Calculated properties

FrCsRhF$_{5}$ (Pmmm, No. 47) by r2SCAN (remark: doubtful: the cell and its end members may not have kept one structure) → energy of mixing ΔE$_{mix}$ (reference states: Fr$_{2}$RhF$_{5}$ and Cs$_{2}$RhF$_{5}$, both in space group P4/mmm) -0.051 meV/atom